Calculated properties

| compound | space group | system | functional | remark | result |
|---|---|---|---|---|---|
| diffusion of the interstitial C along the Σ11 (113)[1-10] symmetric tilt grain boundary in fluorite CoSi2 | - | - | RPBE | not checked against measurements; the defect's lowest form includes an antisite, and might come apart; some host atoms leave their sites in the lowest form | migration barrier in the easiest direction minus the bulk's -0.19 eV; migration barrier in the easiest direction minus the bulk's, plus the segregation energy -1.11 eV |
| β-Ga₂O₃ | - | lithium-lithium pair (Li_Ga–Li_Ga), charge -1, spin 1/2, on the Ga site with 4 O at a mean 1.84 Å and the Ga site with 4 O at a mean 1.84 Å, about C2 symmetry, nucleus: Li with 4 O at 1.87 to 2.10 Å, part of the defect, 1.91 Å from the atom with the most spin, mean of 2 alike | r2SCAN on HSE06 geometries | - | isotropic ⁷Li hyperfine coupling a -2.17 MHz; axial ⁷Li hyperfine coupling b (A∥ = a + 2b) 1.91 MHz; net spin on the atom (in its Voronoi cell) -0.002 electrons |
| 4H-SiC | P6₃mc | silicon-hydrogen pair (Si_C–Hᵢ), cubic-like C lattice site (k), N↑ − N↓ = 0 at charge +1 and 1 at charge 0 (moments in μB), local-minimum but not lowest-energy structure at charge 0 | HSE06 | one charge is never the lowest (negative U); such energies were too low in their lab check | vertical emission energy if radiative (electron capture at charge +1) 0.36 eV; vertical photoionization energy (electron release from charge 0) 1.64 eV; vertical emission energy if radiative (hole capture at charge 0) 1.50 eV; vertical photoionization energy (hole release from charge +1) 2.79 eV |
| a-InGaZnO (In:Ga:Zn = 3:2:1) | - | In atom (bonded to 5 O; 3.48 Å from the defect) at an O vacancy holding one H (charge -1; as H on metal; the missing O was bonded to 2 In, 1 Ga and 1 Zn; nearest metals Ga at 2.1 Å, In at 2.1 Å, Zn at 2.5 Å, In at 2.5 Å and In at 3.6 Å) | r2SCAN | not checked against measurements; a learned potential made the glass; metals trap two of the electrons, and in HSE06 such forms are almost never as stable as charge +1; includes a lasting rearrangement of the glass; without the cell's charged background, about 0.2 eV higher per unit of positive charge; with the core hole its sign may differ | initial-state In 1s binding-energy shift (relative to its element's mean in the defect-free film) -0.01 eV; initial-state In 1s binding-energy shift (relative to the same atom without the defect) -0.12 eV |
| gas-phase protolysis Sc(Me-amd)Cp2 + N2H4 → Sc(NH2NH)Cp2 + HMe-amd | - | HMe-amd: N,N'-dimethylacetamidine, Me-amd: N,N'-dimethylacetamidinate | r2SCAN-D4//ωB97X-D3(BJ) | the same calculation in ωB97M-V missed its lab check on transition metals' reaction enthalpies | reaction enthalpy at 298 K 60.2 kJ/mol |
| interstitial In in amorphous Ni₆₀Nb₄₀ | - | relaxation started from the biggest holes in the network, averaged over sites | r2SCAN | a learned potential made the glass | Bader charge of In (at rest) 0.09 e; Bader volume of In (at rest) 16.8 Å³; magnetic moment of In (at rest) 0 μB; distance from In to its nearest atom (at rest) 2.47 Å |
| hydroxylated TiO₂ (anatase) (001), 4.7 terminal OH/nm^2 | - | reaction O-H* + Ti(NEtMe)4 → O-Ti(NEtMe)3* + HNEtMe (first ligand exchange), 1.28 nm² supercell | HSE06-D3(BJ)//r2SCAN+rVV10 | r2SCAN+rVV10 missed its lab check on barriers; no saddle was found | overall barrier (largest rise from any state to a later one, desorption included) 0.00 eV |
| N substituting for O near the a-Al₂O₃/a-InGaZnO₄ interface | - | 2.7 Å deep in the a-InGaZnO₄ layer measured from interface 2, bonded to 1 Ga, 2 In and 1 Zn | TASK | one site in one model; includes a wider rearrangement of the stack; the same calculation in HSE06 missed its lab check | effective correlation energy U (charge +1) -0.21 eV; effective correlation energy U (charge 0) -0.52 eV |
| HfO2/SiO2 on Si(001) | - | Si atom (bonded to 3 O at 1.61 to 1.62 Å and 1 Si at 2.35 Å; bonded to the added O; 0.1 Å into the Si from the Si/SiO2 interface at the channel's upper face) at interstitial O (charge 0; 1.4 Å into the amorphous SiO2 from the Si/SiO2 interface at the channel's upper face) in a stack | PBEsol ΔSCF on HSE06 geometries | atoms' shifts narrowly missed their lab check; one small model of the interface; atoms move off their sites; the frozen core made Si's shifts 12% too large in test molecules | core-level Si 2p binding-energy shift (relative to the mean line inside the Si without the defect) 2.23 eV; initial-state part of the Si 2p shift (relative to the mean line inside the Si without the defect) 1.09 eV; final-state (screening) part of the Si 2p shift (relative to the mean line inside the Si without the defect) 1.14 eV |
| TaB₂ | P6/mmm | vacancy-assisted silver migration, substitutional on the Ta site, paired with V_Ta | RPBE on r2SCAN geometries | not checked against measurements | solute-vacancy binding energy (positive if they attract) 0.12 eV |
| the reaction TiF4* + SiH3* → TiF3* + SiH3F* on Si/Ti-terminated Ti5Si3(0001) | - | - | harmonic transition-state theory on rev-vdW-DF2 | this method missed its lab check on barriers; the program warned about an electronic state; only an estimate, as no saddle converged | log10 of the forward rate constant in s⁻¹ (200 °C, per site at unit coverages) 4.4; log10 of the forward rate constant in s⁻¹ (300 °C, per site at unit coverages) 6.0; log10 of the forward rate constant in s⁻¹ (400 °C, per site at unit coverages) 7.0; log10 of the backward rate constant in s⁻¹ (300 °C, per site at unit coverages) 4.6 |
| amorphous Si3N4 with 4.3 NH2 and 4.3 NH per nm² | - | etch step (*N)3SiF + HCl(g) → (*N)2SiClF + *NH (HCl breaking the Si-N back bond), at the Si that starts bonded to F at 1.61, N at 1.74, N at 1.74 and N at 1.75 Å, whose 1.74 Å bond breaks, 1.16 nm² cell | HSE06-D3(BJ)//r2SCAN+rVV10 with a ωB97M-V cluster correction | not checked against measurements; its edge-sharing tetrahedra may be unusually reactive; one patch of a glass that a learned potential made; one site of one small amorphous model; the surface is metastable, as it has a lower form | reaction energy (from the separated reactants to the product) -0.49 eV |
| the reaction CoH(tmeda)Cl* + H* → Co(tmeda)Cl* + H2* on Co(0001) | - | tmeda: tetramethylethylenediamine | RPBE//rev-vdW-DF2 | this method puts whole depositions too far uphill; a pose with a barely broken bond is lower | reaction energy (each species adsorbed separately) 0.95 eV |
| third transition state in the aqueous cleavage of the Ge-Ge bond of Ge(GeH3)(OH)2-GeH3 (a cluster model of germanium) by HF2⁻ | - | 1 further explicit water, etchant at 1 mol/L, associative path; at this point: 2 H transfers | B3LYP-D4/C-PCM | - | Ge-Ge distance (bond to the leaving group) 4.179 Å; magnitude of the imaginary frequency 1262 cm-1 |
| HfSiO₄ | I4₁/amd | silicon-silicon pair (Si_Hf–Si_Hf), charge state +2, C1 symmetry | RPBE at r2SCAN's lattice | further local modes may be missing | mean distance from Si to 2 O neighbours (for the other of the defect's two Si) 1.611 Å; mean distance from Si to 3 O neighbours (for one of the defect's two Si) 1.628 Å |
| monoclinic HfO₂(001) after fluorination, with 7.6 F atoms/nm² in bridge sites | - | F atom (bonded to Hf of the surface) of reacted MoF6 (split into F5Mo (on Hf and O) and F (on Hf)), surface concentration Γ = 0.95 nm⁻² | r2SCAN on r2SCAN+rVV10 geometries | one of several forms of this termination; the surface is metastable, as it has a lower form; other products may be lower | Bader charge of F (ground state) -0.67 e; Bader charge of F (with the core hole, counting its charge) 0.04 e; adsorbate's gain of Bader electrons with the core hole (which overstates the charge transfer) 0.19 |
| Ru(acac)2(CO)₂* ⟶ Ru(CH₃C(O)CHC(CH₂)O)(acac)(CO)₂* + H* over Ru(0001) at a precoverage of 15.7 Zn nm⁻² | - | 1.59 nm² cell, acac: acetylacetonate | harmonic transition-state theory on rev-vdW-DF2 | this method missed its lab check on clean surfaces' barriers; may be too fast, as any rise to the separated fragments isn't counted | log10 of the forward rate constant in s⁻¹ (200 °C) -2.9; log10 of the forward rate constant in s⁻¹ (300 °C) -0.3; log10 of the forward rate constant in s⁻¹ (400 °C) 1.6; log10 of the reaction probability per collision from the gas (300 °C) -14.9 |
| N on Si's site with added H near the interface of pseudomorphic Si0.5Ge0.5 on Si(001) | - | at a depth of 3.1 Å in the Si from interface 1 | HISS | one site in one model; not checked against measurements | binding energy (positive if bound) relative to a free H atom (charge 0 before and after) 3.01 eV; binding energy (positive if bound) relative to a free H atom (Fermi level at the VBM of Si0.5Ge0.5) 3.01 eV; binding energy (positive if bound) relative to a free H atom (Fermi level at mid-gap of Si0.5Ge0.5) 3.01 eV; binding energy (positive if bound) relative to a free H atom (Fermi level at the CBM of Si0.5Ge0.5) 2.68 eV |
| amorphous-phase In₂O₃ | - | O atom (of a hydroxyl; neighbours In at 2.23 Å (which has 5 O), In at 2.31 Å (5 O), In at 2.38 Å (5 O); H at 0.980 Å; 0.98 Å from the defect) at interstitial H (charge +1; as a hydroxyl; nearest metals In at 2.6 Å, In at 2.7 Å, In at 2.8 Å, In at 2.9 Å and In at 2.9 Å) | r2SCAN ΔSCF | a learned potential made the glass; without the cell's charged background, about 0.2 eV higher per unit of positive charge | core-level O 1s binding-energy shift (relative to its element's mean in the defect-free film) 1.59 eV |
| clean Si(100)-p(2×2) buckled-dimer surface after addition of 13.5 Br atoms per nm² | - | recoil ejection of SiBr3 from the surface, whole SiBr₃ group kicked along the outward surface normal, 1 Si–Si bond to the surface, group's Si atom 2.04 Å below the topmost atom, 1.18 nm² cell, 0 K | RPBE on r2SCAN geometries | the same calculation in r2SCAN missed its lab check on differences between elements' cohesive energies | frozen-atom removal energy (to take neutral SiBr3 far away with every atom frozen) 1.66 eV |
| F interstitial segregant at the (112)[11̄0] symmetrical tilt grain boundary in C11b-type WSi₂ | - | 0.82 nm² per solute atom | PBEsol | not checked against measurements; on the faces it's nearly two separate defects | Rice-Wang change in the work of separation per solute atom (negative if embrittling) (solute left where the cleavage finds it) -3.15 eV |
| Al₂Cu | I4/mcm | interstitial C paired with Mn substituting for Cu, θ-phase, 96 lattice sites per supercell, pair distance 5.69 Å, sharing no host neighbours, C sitting next to 4 Al atoms | r2SCAN | the functionals find different magnetic states | magnetic moment of Mn 2.80 μB; magnetic moment of C 0.00 μB |
| (001)Si/Si₄O₅N₂ structure | - | Si dangling bond (backed by three Si, a centre of the Pb family) with N in place of the Si (charge 0; 0.8 Å into the Si from the interface; nearest its centre are N at 0.0 Å, Si at 1.8 Å and Si at 1.8 Å) in a stack | PBEsol on HSE06 geometries | atoms' shifts narrowly missed their lab check; one small model of the interface | initial-state Si 2p binding-energy shift caused by the defect (one atom 1.8 Å from the defect's centre, the lower in value of 2 sorts there) 0.65 eV; initial-state Si 2p binding-energy shift caused by the defect (one atom 1.8 Å from the defect's centre, the higher in value of 2 sorts there) 0.97 eV; initial-state Si 2p binding-energy shift caused by the defect (one atom 1.9 Å from the defect's centre) 0.97 eV; initial-state N 1s binding-energy shift caused by the defect (one atom 2.8 Å from the defect's centre) 0.19 eV; initial-state N 1s binding-energy shift caused by the defect (one atom 3.0 Å from the defect's centre) 0.11 eV; initial-state N 1s binding-energy shift caused by the defect (one atom 3.1 Å from the defect's centre) 0.07 eV |
| TiSi2 | P6222 | C40 structure, in shear on (0001) along [-12-10], other stresses relaxed | RPBE | - | true shear stress (at 21% shear strain) 13.1 GPa; true shear stress (at 24.5% shear strain) 14.7 GPa |